Calculated properties

1. IrIn2O6 (space group P42/mnm), (001) surface, 9.8 Å film: r²SCAN+D3(BJ) largest spin moment on one atom 1.255 μB
2. half-Heusler AsHfRh(110) surface, thickness t = 12.7 Å: GAM computed band gap 0.00 eV
3. Mo3InS3 (space group P63/m), neutral Mo-on-In antisite, 28-atom cell, from the pure elements: DFT-PBEsol formation energy 3.60 eV
4. La3RhAl3Sn2 (space group P31m): DFT-PBEsol density of states within about 0.4 eV of the Fermi level 0.486 states/eV per atom
5. Li4O5U(110) surface (space group I4/m), thickness t = 14.2 Å: PBEsol+SOC surface energy 0.54 J/m2
6. Nb3NiS6 (space group P6322), Ga(Ni), site fraction 1/4: DFT (r2SCAN) density of states within about 0.4 eV of the Fermi level 0.337 states/eV per atom, spin polarisation near the Fermi level 5.63 %, net spin moment of the cell 5.147 μB, largest spin moment on one atom 1.216 μB
7. Al4N3P (space group P3m1): PET-MAD-S 1.6 (machine-learned potential) lowest optical phonon at the zone centre (negative if imaginary) 117.3 cm⁻¹
8. MoPtPd (space group Imm2), (110) surface, 11.2 Å film: DFT-PBEsol surface energy 2.30 J/m2
9. Sc3Se2Te2 (space group P-1), Y(Sc) (next to 3 Se and 3 Te), site fraction 1/12: hybrid DFT (HSE06) substitution energy -0.38 eV
10. NbRh2Zn (space group I4/mmm), (100) surface, 8.1 Å film: PET-MAD-S 1.6 (machine-learned potential) surface energy 2.17 J/m2
11. Sc2Pd2Ag (space group P4/mbm): DFT-PBEsol (remark: doubtful) density of states within about 0.2 eV of the Fermi level 0.850 states/eV per atom
12. Ge5Se5Sn3Te3 (space group Cm), As(Se) (site 1 of 4), site fraction 1/10: hybrid DFT (HSE06) (remark: doubtful: it includes the strain energy of another functional's geometry) substitution energy 1.44 eV